Computed values

[TPSS] CaOsS3 in Pm-3m: magnetic moment = 0.4 Bohr magnetons per atom
[DFT (PBEsol)] Sr2RuSnO6 in I4/m, [001] axis strained uniaxially by +0.8%: magnetic moment = 0.2 Bohr magnetons per atom
[DFT (PBE)] HfZr2VN4 in Pmm2, +2.4% uniaxial strain along [010]: magnetic moment = 0.2 Bohr magnetons per atom
[DFT (PBE)] FeCo2Pd5 in Pm: magnetic moment = 1.0 Bohr magnetons per atom
[DFT (PBE)] Bi2RuFeO6 in R3, -4.5% biaxial strain in the (0001) plane: magnetic moment = 0.4 Bohr magnetons per atom
[r2SCAN meta-GGA] EuPbS2 in R-3m, -1.5% biaxial strain in the (0001) plane: magnetic moment = 1.8 Bohr magnetons per atom
[DFT-LDA] NiHfF6 in Fm-3m: magnetic moment = 0.2 Bohr magnetons per atom
[MS2] perovskite RbMnF3 in Pm-3m: magnetic moment = 0.0 Bohr magnetons per atom
[PBE+U] RbAgCoO2 in Cccm: magnetic moment = 0.0 Bohr magnetons per atom
[r2SCAN meta-GGA] Sr3B2Mn3O12 in P-62m: magnetic moment = 0.5 Bohr magnetons per atom
[DFT (PBEsol)] Fe3N4 in Fd-3m: magnetic moment = 0.4 Bohr magnetons per atom
[DFT-LDA] Fe2Pt2Ni in I4mm: magnetic moment = 1.3 Bohr magnetons per atom